Simulation summary

triclinic PdO₂F₂ (space group P1̄) was studied in LDA (remark: doubtful: it relaxed to a cell whose proportions differ from the given one's by over 8%), where its electron effective mass equals 1.58 mₑ. SrAl2PbO6 (space group R32) was studied in GGA-PBEsol, where its formation enthalpy equals -2.36 eV atom⁻¹. Within r²SCAN, trigonal PtAu₂InBi (space group P3m1) is found to have a formation enthalpy of -0.01 eV atom⁻¹. monoclinic ordered AgNbSe₀.₅S₂.₅ (space group Cm) (P = 3 GPa) was studied in r²SCAN (remark: doubtful: the average over energy may be far from the value at the Fermi level itself, and can even change the other way), where its electronic DOS in a window of about ±0.2 eV centered on the Fermi energy equals 0.452 states/eV per atom.